First-principles data

- GeSiO4 [P2]: MS2 (remark: doubtful: it includes the strain energy of another functional's geometry) heat of formation -2.3 eV atom⁻¹
- C$_{2}$Si$_{5}$ [Imma, #74]: DFT-PBE heat of formation 0.3 eV atom⁻¹
- La$_{4}$CrGa$_{6}$Ge$_{6}$ [Im$\bar{3}$m, #229]: DFT-PBE heat of formation -0.5 eV atom⁻¹
- GeTi3O8 [R3m]: DFT-PBEsol heat of formation -2.7 eV atom⁻¹
- Mn$_{2}$AuSi [P4/mmm, #123]: DFT (LDA) heat of formation -0.1 eV atom⁻¹
- Cr$_{3}$FeAs$_{4}$ [P2/m, #10]: DFT-PBEsol heat of formation -0.2 eV atom⁻¹
- Al$_{3}$InB$_{2}$N$_{6}$ [P1, #1]: DFT-PBE (remark: doubtful: it includes the strain energy of another functional's geometry) heat of formation -0.9 eV atom⁻¹
- Ta$_{2}$NbP$_{3}$ [P$\bar{6}$, #174]: PW91 (remark: doubtful: it includes the strain energy of another functional's geometry) heat of formation -0.4 eV atom⁻¹
- TiRuNi$_{2}$Si$_{8}$ [P2/m, #10]: revTPSS (remark: doubtful: it includes the strain energy of another functional's geometry) heat of formation -0.3 eV atom⁻¹
- KScHf$_{2}$O$_{6}$ [P4/mmm, #123]: DFT (LDA) (remark: doubtful: it includes the strain energy of another functional's geometry) heat of formation -3.4 eV atom⁻¹
- CsCrBr$_{3}$ (cesium chromium tribromide) [C2/m, #12]: MACE-MPA-0 (machine-learned potential) heat of formation -1.3 eV atom⁻¹
- Hf2Zr2C3N [R3m]: SCAN (remark: doubtful: it includes the strain energy of another functional's geometry) heat of formation -1.3 eV atom⁻¹
- Sc2GeSiO7 [Cm]: DFT-PBEsol heat of formation -2.9 eV atom⁻¹
- KAgF2 [P-3m1]: DFT-PBEsol heat of formation -1.7 eV atom⁻¹
- VW [R$\bar{3}$m, #166]: DFT-PBEsol heat of formation -0.1 eV atom⁻¹
- HfTi$_{3}$O$_{8}$ [C2/m, #12]: LAK (remark: doubtful: it includes the strain energy of another functional's geometry) heat of formation -3.5 eV atom⁻¹
- CoAl3 [P4/mmm]: rSCAN (remark: doubtful: it includes the strain energy of another functional's geometry) heat of formation -0.2 eV atom⁻¹ [experiment: CoAl3 (phase not stated): formation enthalpy = -36.4 kcal/mol (298 K)]
- B-type yttrium oxide: DFT-PBE (remark: doubtful: it includes the strain energy of another functional's geometry) heat of formation -3.5 eV atom⁻¹ [experiment: Y2O3 (Ia-3): formation enthalpy = -1907 kJ/mol (298 K)]
- GaAl$_{4}$N$_{5}$ [R3m, #160]: PET-OMat-S (machine-learned potential) heat of formation -1.3 eV atom⁻¹
- YAl$_{4}$N$_{5}$ [Immm, #71]: MACE-MPA-0+D3(BJ) (machine-learned potential) heat of formation -1.3 eV atom⁻¹
- CoNi$_{2}$Cu [P2/m, #10]: SevenNet-l3i5 (machine-learned potential) heat of formation 0.0 eV atom⁻¹
- WVO$_{4}$ [I$\bar{4}$m2, #119]: DFT-PBE heat of formation -2.1 eV atom⁻¹
- TiTa$_{3}$Ru$_{4}$ [Cmmm, #65]: DFT-PBE heat of formation -0.4 eV atom⁻¹
- Pb$_{3}$CdTe$_{4}$ [Imma, #74]: DFT (LDA) heat of formation -0.3 eV atom⁻¹